Computed values

Within r²SCAN, CaMgAg₄ in F4̄3m, no. 216 is found to have a R(450 nm) of 54 %, a R(550 nm) of 78 %, a R(633 nm) of 81 % and a R(650 nm) of 82 %.
Within r²SCAN+rVV10, Bi3Te2S2 in C2/m is found to have a ΔH_f of -0.20 eV per atom.
Within r²SCAN, Y₈Ga₃Se₄S in R3̄m, no. 166 is found to have a ⟨V_Bader⟩(Y) of 16.5 Å3, a ⟨V_Bader⟩(Ga) of 33.9 Å3, a ⟨V_Bader⟩(Se) of 32.2 Å3 and a ⟨V_Bader⟩(S) of 29.0 Å3.
Within r²SCAN+rVV10, Rb4BiH in Cmcm is found to have an energy above the convex hull of 17 meV/atom, a cohesive energy E_c of 1.76 eV per atom, a D_calc of 3.88 g/cm^3 and a spin-orbit-corrected formation energy per atom of -0.389 eV per atom.
Within r²SCAN, Sc2Pt5Al in Pbam is found to have a real permittivity ε′ at 633 nm of 7.7 and an imaginary part of the dielectric constant at a wavelength of 633 nm of 33.
Within r²SCAN+rVV10, C2H2AgN7O4 in P212121 is found to have a CBM effective mass of 7.50 m_e.
Within r²SCAN, LaCo₄Zn₈ in I4/mmm, no. 139 is found to have a ΔH_f of -0.15 eV per atom.
BaAg₂GeSeS₃ in P1, no. 1 was studied in r²SCAN+rVV10, where its ⟨q_Bader⟩(Ag) equals 0.36 e, its ⟨q_Bader⟩(Ba) equals 1.51 e, its ⟨q_Bader⟩(Ge) equals 1.34 e, its ⟨q_Bader⟩(Se) equals -0.79 e and its ⟨q_Bader⟩(S) equals -0.93 e.
Within r²SCAN, MgZn₃Al in P2₁/m, no. 11 is found to have an absolute value of the nuclear quadrupole coupling constant of aluminum of 3.20 MHz and a highest-frequency Al NQR line of 0.930 MHz.
Within r²SCAN, Gd₃MnAlS₇ in P6₃, no. 173 is found to have a S 3p orbital occupancy per atom of 4.8 and an occupied S 3p band center relative to the valence band maximum of -2.77 eV.
BaPdPt in Imma was studied in r²SCAN, where its shear modulus equals 33.9 GPa, its modulus of elasticity equals 91.2 GPa, its Poisson's ratio σ equals 0.34, its D_calc equals 11.4 g/cm^3, its bulk modulus equals 97.9 GPa and its universal anisotropy index A^U equals 0.29.
Within r²SCAN+rVV10, Ca3LaSb3 in P213 is found to have a shear modulus of 28.1 GPa, a modulus of elasticity of 70.1 GPa, a Poisson's ratio σ of 0.25, a D_calc of 4.79 g/cm^3, a bulk modulus of 46.3 GPa and a universal anisotropy index A^U of 0.23.